{"formula": "monoclinic TiHf₂SiO₈", "sg": "P2, monoclinic", "xc": "PBE0", "remark": "doubtful: it includes the strain energy of another functional's geometry", "energy of mixing from HfTiO4 and HfSiO4 in the P2/c structure [meV/atom]": -1.738}